With DFT-PBEsol, we obtain for a neutral Pt antisite on the La site (next to 7 Pt) in La-Pt-Au compound La<sub>4</sub>Pt<sub>3</sub>Au (space group Pmm2, orthorhombic) (32-atom supercell, referenced to the pure elements) (remark: doubtful) a defect formation energy of 2.10 eV.
With DFT-PBEsol, we obtain for SrTlO<sub>2</sub>Br(010) surface (space group P2<sub>1</sub>/m, monoclinic) (slab thickness = 8.7 Å) an electron affinity of 3.55 eV.
Calculations on CuAgSnS<sub>2</sub>Se (space group P2<sub>1</sub>, monoclinic) with DFT-HSE06 (remark: doubtful: it includes the strain energy of another functional's geometry) yield an energy of mixing from Ag2SnS2Se and Cu2SnS2Se in the Cmc21 structure of 1.432 meV/atom.
Calculations on Sn-site Sb (next to 3 S and 3 Se) in Sn<sub>3</sub>PtS<sub>4</sub>Se<sub>4</sub> (space group Pm, monoclinic) (on 1 of 6 sublattice sites) with BEEF-vdW yield a substitution energy of 0.94 eV.